Calculated properties

FeIrO4 (space group P2/c) was studied in DFT-r2SCAN, where its elastic shear modulus equals 92 GPa and its elastic modulus (E) equals 237 GPa. Within DFT-r2SCAN, GdHfB4 (space group P6/mmm) is found to have an elastic shear modulus of 200 GPa and an elastic modulus (E) of 452 GPa. Within r2SCAN+U, Gd2CuO4 (gadolinium cuprate) (space group I4/mmm) is found to have an elastic shear modulus of 70 GPa and an elastic modulus (E) of 182 GPa. Within DFT-r2SCAN, La3YTi4O14 (space group R-3m) is found to have an elastic shear modulus of 98 GPa and an elastic modulus (E) of 251 GPa.